First-principles data

amorphous In₂O₃, O atom (bonded to 3 In; 2.49 Å from the defect) at interstitial H (charge -1; as H on metal; nearest metals In at 2.0 Å, In at 2.0 Å, In at 2.6 Å, In at 2.8 Å and In at 3.4 Å); r²SCAN (remark: not checked against measurements; a learned potential made the glass; usually not the lowest form at this charge; without the cell's charged background, about 0.2 eV higher per unit of positive charge; with the core hole its sign may differ); initial-state O 1s binding-energy shift (relative to its element's mean in the defect-free film) -0.32 eV; initial-state O 1s binding-energy shift (relative to the same atom without the defect) -0.15 eV